Computed values

| crystal | space group | theory | remark | enthalpy of formation [eV/atom] |
|---|---|---|---|---|
| Fe4Ti3Si | Im-3m, No. 229 | RPA@PBEsol | doubtful: it includes the strain energy of another functional's geometry | -0.45 |